Simulation summary

a shorted capacitor of polar (Pca21) Hf0.5Zr0.5O2 (111) between Pt(111) electrodes, 6 cation planes thick, ordered alloy, fcc Pt strained to fit the film, abrupt single-domain model, polarization counted from cubic fluorite, polarized from bottom to top, with one O vacancy in the outermost layer at the bottom interface, one per 45 Å², neutral cell, planes counted from the interface that the polarization points away from by r2SCAN+rVV10 (remark: not checked against measurements; an electrode reconstructed) → DOS at the Fermi level in cation layer 1 0.037 per eV per cation, DOS at the Fermi level in cation layer 2 0.0023 per eV per cation, DOS at the Fermi level in cation layer 3 0.00013 per eV per cation, DOS at the Fermi level in cation layer 4 0.00015 per eV per cation, DOS at the Fermi level in cation layer 5 0.0024 per eV per cation, DOS at the Fermi level in cation layer 6 0.042 per eV per cation
F occupying the oxygen site in a-InGaZnO$_{4}$, oxygen position formerly bound to zinc (1.91 Å) and indium (2.16, 2.16, 2.29 Å), electron chemical potential at the CBM, atomic references ½F$_{2}$ and ½O$_{2}$ by HISS (remark: a learned potential made the glass; not checked against measurements; one site in one model) → formation energy in charge state +1 -0.39 eV
the gas-phase reaction Al(iPr-amd)I2 → Al(CH3CH(CH3)NC(CH3)NCHCH3)I2 + CH3, iPr-amd: N,N'-diisopropylacetamidinate by a collision-limit estimate on PBE0-D3(BJ) with Lindemann falloff (remark: not checked against measurements) → log10 of the upper limit to the rate constant in s⁻¹ at 300 °C in 100 Pa of N$_{2}$ -8.4
first intermediate in the aqueous cleavage of the B-O bond of B(OH)2-OSi(OH)3 (a cluster model of borosilicate glass) by water (helped by acetic acid), 3 further explicit waters, etchant at 1 mol/L, associative path; at this point: adduct by ωB97M-V/SMD//B3LYP-D4 → B–O(leaving group) Wiberg bond index 0.77, IAO charge on the central B atom 0.89 e, charge of the departing O atom in the intrinsic atomic orbital basis -0.88 e